DFT results

r2SCAN predicts that a (100)-oriented Ag<sub>2</sub>Cu surface [P4/nmm, No. 129] (9.9 Å thin film) has a mean nearest-neighbour distance of 2.628 Å, a slab thickness d between the centres of the outermost atoms of 8.662 Å and a shortest interatomic contact of 2.396 Å. r2SCAN+D3(BJ) predicts that SrMg<sub>2</sub>Ag<sub>9</sub> [C2/m, No. 12] has a mean density of states in a window of roughly ±0.4 eV centred on E<sub>F</sub> of 0.311 states/eV per atom. AM05 predicts that Lu<sub>2</sub>Ti<sub>2</sub>O<sub>7</sub> [C2/m, No. 12] has a theoretical largest eigenvalue gap in the neighborhood of the Fermi level of 3.683 eV and a theoretical E<sub>LUMO</sub> − E<sub>HOMO</sub> of 3.683 eV. r2SCAN gives an Ir-for-Au substitution (next to 10 Au and 2 Sn) in Au<sub>5</sub>Sn [R32, No. 155] (1/20 substitution) an a of 5.114 Å, a c lattice constant of 14.53 Å, an average distance from the dopant site to its 12 nearest neighbors of 2.918 Å and a relative change in mean atomic volume of -0.847 %. BEEF-vdW gives a Re-for-Cu substitution in Ba<sub>2</sub>CuO<sub>3</sub> [Immm, No. 71] (1/5 substitution) a mean density of states in a window of roughly ±0.4 eV centred on E<sub>F</sub> of 0.205 states/eV per atom, a DOS spin polarization near E<sub>F</sub> of 22.39 %, a cell spin magnetic moment of 1.013 Bohr magnetons and a largest single-site spin moment (m<sub>max</sub>) of 0.711 Bohr magnetons. HSE06 gives an In-for-Pd substitution in Pd<sub>2</sub>Sn<sub>3</sub> [P6<sub>3</sub>/mmc, No. 194] (1/12 substitution) (remark: doubtful) a substitutional energy of 1.9 eV. PBEsol gives the (001) surface of Sc6Rh5Ge [Immm] (13.7 Å film) an electron work function of 3.8 eV. HSE06 gives a (110)-oriented LaAgInGa surface [F-43m, No. 216] (7.5 Å thin film) (remark: doubtful) an electron work function of 3.8 eV. Measurements on bulk In2O3 (corundum type, R-3c) find a band gap of 3.0 eV (approximate). HSE06 predicts that a (11-20)-oriented corundum-type In<sub>2</sub>O<sub>3</sub> surface [R-3c, No. 167] (5.5 Å thin film) has a theoretical E<sub>gap</sub> of 2.2 eV. HSE06 gives the (100) surface of In4GaTe4Se [Imm2] (4.3 Å film) an electron work function of 4.9 eV. r2SCAN0 gives GaAl<sub>5</sub>N<sub>4</sub>P<sub>2</sub> [P3m1, No. 156] a theoretical largest eigenvalue gap in the neighborhood of the Fermi level of 0.903 eV and a theoretical E<sub>LUMO</sub> − E<sub>HOMO</sub> of 0.903 eV. PBEsol gives a neutral Ac vacancy (next to 1 N and 3 O) in Ac2NOCl [P3m1] (30-atom cell) (remark: doubtful: the moment doesn't fit the electron count, so bands are partly filled on this k-mesh) a theoretical largest eigenvalue gap in the neighborhood of the Fermi level of 1.304 eV and a theoretical E<sub>LUMO</sub> − E<sub>HOMO</sub> of 0.000 eV. PBEsol gives a (100)-oriented NdCuAl<sub>3</sub> surface [I4mm, No. 107] (4.2 Å thin film) a mean nearest-neighbour distance of 2.554 Å, a slab thickness d between the centres of the outermost atoms of 2.492 Å and a shortest interatomic contact of 2.396 Å. PET-OMat-S+D3(BJ) (machine-learned potential) gives InGaS<sub>2</sub>Se [Cm, No. 8] a Voigt–Reuss–Hill shear modulus of 18.28 GPa, a Hill Young's modulus E<sub>H</sub> of 46.19 GPa, a polycrystalline Poisson's ratio ν (Hill average) of 0.263, a speed of sound (longitudinal, polycrystalline) of 3.572 km s⁻¹, a polycrystalline transverse sound velocity of 2.025 km s⁻¹ and a θ<sub>D</sub> from elastic constants of 231.1 K. r2SCAN gives Mn<sub>2</sub>FeSn<sub>3</sub> [Cmmm, No. 65] a mean density of states in a window of roughly ±0.4 eV centred on E<sub>F</sub> of 0.547 states/eV per atom, a DOS spin polarization near E<sub>F</sub> of -11.49 % and a largest single-site spin moment (m<sub>max</sub>) of 3.433 Bohr magnetons. optPBE-vdW gives an Y-for-La substitution in rhombohedral perovskite LaCuO<sub>3</sub> (1/8 substitution) a mean density of states in a window of roughly ±0.4 eV centred on E<sub>F</sub> of 0.264 states/eV per atom. sX-LDA predicts that a sheet of Hf2SnS4Se2 [Cm] (1 layer) has a theoretical E<sub>g</sub>^dir of 1.718 eV. PBEsol gives a neutral Ca vacancy in CaGeN [P4/nmm] (24-atom cell) a mean density of states in a window of roughly ±0.4 eV centred on E<sub>F</sub> of 0.181 states/eV per atom. PBEsol predicts that HfNiSi<sub>3</sub> [Cmmm, No. 65] has a V/N of 15 Å³ per atom. PET-OMAD-S (machine-learned potential) gives MgRh<sub>2</sub>Al [P4/mmm, No. 123] an incompressibility of 150 GPa. PBEsol predicts that neutral interstitial Sr in SrPt<sub>2</sub>Zn<sub>4</sub> [P4<sub>2</sub>/mnm, No. 136] (28-atom supercell) has a mean density of states in a window of roughly ±0.4 eV centred on E<sub>F</sub> of 0.296 states/eV per atom. r2SCAN+D3(BJ) gives a (001)-oriented BaIrO<sub>5</sub> surface [P-1, No. 2] (13.2 Å thin film) a mean density of states in a window of roughly ±0.2 eV centred on E<sub>F</sub> of 0.612 states/eV per atom. PBEsol predicts that HfCoSi [I4/mmm, No. 139] has an incompressibility of 186 GPa. r2SCAN+D4 gives a (100)-oriented beta-BiF<sub>3</sub> surface (9.8 Å thin film) a valence band maximum below the vacuum level of 7.7 eV. HSE06 gives a neutral Si vacancy (next to 3 Zn) in La<sub>2</sub>AuZnSi<sub>2</sub> [P-6m2, No. 187] (24-atom supercell) a mean density of states in a window of roughly ±0.4 eV centred on E<sub>F</sub> of 0.608 states/eV per atom. vdW-DF-C09 gives a (110)-oriented GaVO<sub>4</sub> surface [Cmcm, No. 63] (9.2 Å thin film) an electron affinity χ of 3.7 eV. PBEsol gives La<sub>2</sub>Zn<sub>3</sub>GaGe<sub>4</sub> [C222, No. 21] a mean density of states in a window of roughly ±0.4 eV centred on E<sub>F</sub> of 0.347 states/eV per atom. HSEsol gives a Cr1 F8 Mn2 Sr1(100) slab [Cmmm, No. 65] (film 7.0 angstroms in thickness) (remark: not the ground state) a largest single-site spin moment (m<sub>max</sub>) of 4.387 Bohr magnetons. r2SCAN gives a (100)-oriented YPt<sub>3</sub>As surface [I4mm, No. 107] (10.0 Å thin film) a mean nearest-neighbour distance of 2.504 Å, a slab thickness d between the centres of the outermost atoms of 9.033 Å and a shortest interatomic contact of 2.298 Å. SevenNet-l3i5 (machine-learned potential) predicts that a F-for-O substitution (site 1 of 3) in SrGa<sub>2</sub>O<sub>4</sub> [Ama2, No. 40] (1/24 substitution) has a substitutional energy of 0.0 eV. LDA gives an As-for-Te substitution (site 3 of 3) in W<sub>2</sub>Mo<sub>2</sub>S<sub>5</sub>Te<sub>3</sub> [P3m1, No. 156] (1/9 substitution) (remark: doubtful: it includes the strain energy of another functional's geometry) a substitutional energy of 0.3 eV. r2SCAN predicts that P substituting for Ge (next to 2 Ge and 2 Si) in Sn2SiGe3 [Pmm2] (1 in 12) (remark: doubtful) has a substitutional energy of 0.5 eV.